- HfNb₂Fe₂Al₆ in #59: PBE largest spin moment on one atom 1.700 μB
- KNaFeF4 in Fmm2: PBEsol largest spin moment on one atom 3.464 μB
- goethite (HFeO2) in Pnma, +2% biaxial strain in the (010) plane: PBE largest spin moment on one atom 3.680 μB, energy relative to the unstrained cell 3.357 meV/atom, mean in-plane stress, positive in tension 3.260 GPa [experiment: unstrained HFeO2 (α (goethite), Pnma): ordered moment = 4 μB (for Fe)]
- cubic SrVO₃ in #221, AFM stacking of FM (110) layers: PBE (remark: doubtful) largest spin moment on one atom 0.056 μB, energy relative to the ferromagnetic start -6.88 meV per V atom
- Sr₃MnSb₂O₉ in #194: PBE+U largest spin moment on one atom 4.560 μB
- K₃CoF₆ in #225, ε_biax = +3% in the (001) plane: rSCAN largest spin moment on one atom 3.240 μB
- Cs₂MnS₂ in #72, [001] axis strained uniaxially by +1.5%: PBE largest spin moment on one atom 4.082 μB
- InVAs₂I₂ in #8: vdW-DF-cx largest spin moment on one atom 0.922 μB